First-principles data

According to PBEsol, a trigonal ordered Cd$_{0.5}$Hg$_{0.5}$Te(11-20) slab in No. 156 (9.2 Å thin film) has an ionization potential (IP) of 5.21 eV.
According to HSE06@PBE, a monoclinic BaGa$_2$As$_2$(010) slab in No. 14 (4.9 Å thin film) has an ionization potential (IP) of 3.70 eV.
At the HSE06@PBE level, a nanosheet of Pb$_4$SO$_3$ shows an ionization potential (IP) of 5.06 eV.
According to RPBE, a slab cut parallel to the (001) plane of KO$_4$Cl (approx. thickness 7 Å, S instead of the outermost O) has an ionization potential (IP) of 6.00 eV.